Simulation summary

Task: estimate the PBEsol result for In₂AlSb₃ (space group C222₁) (remark: without LO-TO splitting).
Answer: maximum zone-center phonon frequency (no LO-TO splitting) 303 cm⁻¹

Q: What does PBEsol give for MgLiCuSnS₄ (space group I4̄) (+1% equibiaxial strain in (001)) (remark: without LO-TO splitting)?
A: The maximum zone-center phonon frequency (no LO-TO splitting) is 385 cm⁻¹.

Task: estimate the HSE06 result for Sc₂CdGa (space group Fm3̄m) (constrained to the Sc₂ZnGa lattice) (remark: without LO-TO splitting).
Answer: maximum zone-center phonon frequency (no LO-TO splitting) 250 cm⁻¹

Task: estimate the PET-MAD-S 1.6 (machine-learned potential) result for WGe₂ (space group I4/mmm) (ε_[110] = -0.5%, uniaxial) (remark: without LO-TO splitting).
Answer: maximum zone-center phonon frequency (no LO-TO splitting) 265 cm⁻¹

Task: estimate the r2SCAN result for Cu2ZnSnSe3S (space group Cm) (on the lattice of Cu2CdSnSe3S) (remark: without LO-TO splitting).
Answer: maximum zone-center phonon frequency (no LO-TO splitting) 281 cm⁻¹

Q: What does PET-MAD-S 1.6 (machine-learned potential) give for TaAl (space group Cmcm) (remark: without LO-TO splitting)?
A: The maximum zone-center phonon frequency (no LO-TO splitting) is 417 cm⁻¹.

Q: What does PBEsol give for TiGeSi2O8 (space group Immm) (-1.6% biaxial strain in the (001) plane) (remark: without LO-TO splitting)?
A: The maximum zone-center phonon frequency (no LO-TO splitting) is 906 cm⁻¹.

Q: What does r2SCAN give for PtCu3 (space group R-3m) (on the lattice of PtNi3) (remark: without LO-TO splitting)?
A: The maximum zone-center phonon frequency (no LO-TO splitting) is 281 cm⁻¹.